First-principles data

Crystal; System; Method; Remark; Surface-modification-induced change in vacuum level relative to the electrostatic potential at the slab center [eV]
OH-terminated Si(111) (one OH per top Si) with 5.2 OH per nm² replaced by F; 1.15 nm² cell; RPBE//r2SCAN+rVV10; r2SCAN+rVV10 missed its lab check on level shifts; 1.28
I-for-H exchanged 4H-SiC(000-1) (6.1 per nm²) starting from one H on every top C; 0.98 nm² cell; RPBE//r2SCAN+rVV10; "on the hexagonally stacked one of this polytype's two terraces; r2SCAN+rVV10 missed its lab check on level shifts"; 1.22
partially F-substituted Ge(100)-(2×1):Cl (one Cl per dimer atom, 0.8 Cl nm⁻² exchanged for F); 1.28 nm² cell; HSE06//r2SCAN+rVV10; r2SCAN+rVV10 missed its lab check on level shifts; 0.07
(10-10) surface of GaN, capped with one OH per top-layer Ga and one H per top-layer N, in which 6.1 OH per nm² have been replaced by Cl; 0.99 nm² cell; r2SCAN+rVV10; -; 1.25